DFT results

According to DFT-r2SCAN, La2Ag2NiO4 (P4/mmm) has a chroma of 16, a color coordinate L* of 58, an a* of 8, a b* color value (+ yellow, − blue) of 14, a minimum plasma energy over polarizations of 0.45 eV and a principal plasma energy ratio ħω_p,mid/ħω_p,max of 0.93.
According to DFT-r2SCAN, NiVAs (Pnma) has a chroma of 1, a color coordinate L* of 76, an a* of 0.00, a b* color value (+ yellow, − blue) of 1, a minimum plasma energy over polarizations of 0.60 eV and a principal plasma energy ratio ħω_p,mid/ħω_p,max of 0.88.